{"formula": "ScMoB4", "sg": "P6/mmm", "xc": "r2SCAN", "density [g/cm³]": 5.54, "energy above competing phases [meV/atom]": 74, "cohesive energy [eV/atom]": 6.44, "states at Fermi level [per eV per atom]": 0.31}
{"formula": "In2La4O", "sg": "I4/mmm", "xc": "r2SCAN", "mean ε2 of the transitions between bands from 800 to 2500 nm": 31.4, "mean absorption of a small sphere in water from 700 to 1350 nm [μm² per μm³]": 6.9, "mean absorption of a small sphere in water from 400 to 700 nm [μm² per μm³]": 23.6}
{"formula": "Ca7O2Sb3", "sg": "Cmmm", "xc": "r2SCAN", "width of the hyperbolic range of photon energy [eV]": 0.00, "chroma C*": 5, "lightness L*": 60, "redness a*": -2, "yellowness b*": -4, "least plasma energy over polarisations [eV]": 1.14}
{"formula": "YMgPd", "sg": "P-62m", "case": "(11-21) surface", "xc": "r2SCAN", "surface energy [J/m2]": 1.08}
{"formula": "Fe6TiV", "sg": "P4/mmm", "xc": "r2SCAN", "formation energy [eV/atom]": -0.12}
{"formula": "GaLaSe2", "sg": "R-3m", "xc": "r2SCAN", "density [g/cm³]": 5.12, "energy above competing phases [meV/atom]": 194, "cohesive energy [eV/atom]": 4.40}
{"formula": "AgCdGaTe3", "sg": "Cm", "xc": "r2SCAN", "lattice thermal conductivity along a at 300 K by the Boltzmann equation in r2SCAN [W/(m K)]": 1.75, "lattice thermal conductivity along b at 300 K by the Boltzmann equation in r2SCAN [W/(m K)]": 2.22, "lattice thermal conductivity along c at 300 K by the Boltzmann equation in r2SCAN [W/(m K)]": 1.79, "free path beyond which half of the heat is carried at 300 K by the Boltzmann equation in r2SCAN [nm]": 77.0, "mean lattice thermal conductivity with one isotope of each element at 300 K by the Boltzmann equation in r2SCAN [W/(m K)]": 1.93, "share of the heat-carrying phonons' scattering that is by four-phonon collisions at 300 K by the Boltzmann equation in r2SCAN [%]": 25.7}
{"formula": "AlNZr3(130) surface", "sg": "Cmcm", "xc": "r2SCAN", "work function [eV]": 3.73}
{"formula": "Cd2H2O6S", "sg": "C2/c", "xc": "HSE06", "computed band gap [eV]": 4.55}
{"formula": "IrLuMg2(001) surface", "sg": "Cmcm", "xc": "r2SCAN", "surface energy [J/m2]": 0.96}
{"formula": "La5Sb4Te", "sg": "Immm", "xc": "r²SCAN+rVV10, harmonic", "root-mean-square displacement of Te along one axis at 298 K by r2SCAN with dispersion forces [Å]": 0.0929}
{"formula": "ZrNbC2", "sg": "R-3m", "case": "spin-orbit: if heavy", "xc": "isotropic Eliashberg theory in r²SCAN", "superconducting temperature by isotropic Eliashberg theory in r2SCAN, with any correction for spin-orbit coupling [K]": 6.6}
{"formula": "CCaRh3", "sg": "Pm-3m", "xc": "a calculation of the electrons' pair interaction (RPA screening on LDA's bands)", "screened Coulomb repulsion μ": 0.46}
{"formula": "HfZr4C4", "sg": "I4/m", "xc": "a learned potential, Reuss's bound at 300 K, on a structure that the potential relaxed and DFT didn't", "Reuss bulk modulus at 300 K by a learned potential [GPa]": 192.3}
{"formula": "SbScY", "sg": "P4/nmm", "xc": "r²SCAN+rVV10", "formation energy [eV/atom]": -1.03}
{"formula": "Li2Ti4O9", "sg": "P-3c1", "xc": "r2SCAN", "density [g/cm³]": 3.85, "energy above competing phases [meV/atom]": 5, "cohesive energy [eV/atom]": 6.30}